1. Y2PtGe6 in No. 8: r²SCAN net moment 0.00 μB/atom
2. Ni4BeAl in P4/mmm: r²SCAN net moment 0.00 μB/atom
3. PrIr2B2 in No. 70: GGA-PBE (remark: 4f moments left out) net moment 0.00 μB/atom
4. L12 Co3Pd: r²SCAN net moment 1.52 μB/atom
5. cubanite (CuFe2S3) in Pnma: r²SCAN net moment 0.00 μB/atom
6. KY5Ag4O10 in P-3m1: r²SCAN net moment 0.00 μB/atom
7. CsMn2O3 in C2221: r2SCAN+U (remark: the magnetic order is undecided) net moment 0.00 μB/atom
8. Hf2CoOs in No. 225: r²SCAN net moment 0.26 μB/atom
9. NiPO2F3 in No. 9: r2SCAN+U+rVV10 net moment 0.00 μB/atom
10. rubidium hexafluorocobaltate(III) (Rb3CoF6) in No. 14: r2SCAN+U (remark: the magnetic order is undecided) net moment 0.00 μB/atom
11. Mn2MoO2(BO3) in Pbam: r2SCAN+U net moment 0.00 μB/atom
12. KSbF6 in Ccce: r²SCAN net moment 0.00 μB/atom
13. MnNi3CuZn in No. 5: r²SCAN net moment 0.88 μB/atom
14. trisodium phosphide (Na3P) in No. 225: r2SCAN+rVV10 net moment 0.00 μB/atom
15. Cs3Gd2Cl9 in No. 164: r2SCAN+rVV10 (remark: the magnetic order is undecided) net moment 0.00 μB/atom
16. RbLaHf2O6 in No. 26: r2SCAN+rVV10 net moment 0.00 μB/atom
17. marcasite-type ruthenium diphosphide in No. 58: HSE net moment 0.00 μB/atom
18. K3FeTe2O9 in No. 194: r²SCAN net moment 0.00 μB/atom
19. MnTaO4 in No. 13: GGA-PBE net moment 0.00 μB/atom
20. Li2HfN2 in No. 134: r²SCAN net moment 0.00 μB/atom
21. Ca2MnMoO6 in No. 148: r2SCAN+U net moment 0.30 μB/atom
22. CsMn3Br6 in No. 139: r2SCAN+U+rVV10 net moment 0.00 μB/atom
23. RbV2S2F in No. 123: r²SCAN net moment 0.00 μB/atom
24. Ruddlesden-Popper Sr4Fe3O10: r²SCAN (remark: the magnetic order is undecided) net moment 0.69 μB/atom